formula & system & functional & remark & energetically favoured charge state with E$_F$ at the top of the Si$_{0.5}$Ge$_{0.5}$ valence band [e] & most stable defect charge when the Fermi energy is at the bottom of the Si$_{0.5}$Ge$_{0.5}$ conduction band [e] \\
\hline
Ge vacancy close to the interface of a Si$_{0.5}$Ge$_{0.5}$ epilayer pseudomorphically strained to Si(001) & 7.7 Å deep in Si$_{0.5}$Ge$_{0.5}$ from interface 1, site coordinated by 3 Ge and 1 Si & TASK & one site in one model; shallow levels aren't counted; a nearby site is lower; a lower state of another sort isn't counted; the defect moves or rebonds away from this site & 0.00 & -2 \\
interstitial O near the interface of HfO2/SiO2 on Si0.5Ge0.5(001) strained to Si & 0.8 Å into the amorphous SiO2 from interface 1, the upper (001) face of Si0.5Ge0.5 against SiO2, bonded to 2 Si at charge 0, bonded to 2 Si at charge -2 & TASK & one site in one model; shallow levels aren't counted; includes a wider rearrangement of the stack; its rebonding leaves an atom further out short of a bond; its depth differs with its charge & 0.00 & -2 \\
a Si vacancy near the interface of SiO2 on Si0.5Ge0.5(001) strained to Si & 0.9 Å into the Si0.5Ge0.5 from interface 1, at a site bonded to 1 Ge + 2 O + 1 Si & DFT-HSE06 & one site in one model; shallow levels aren't counted; the defect moves or rebonds away from this site & 0.00 & -1 \\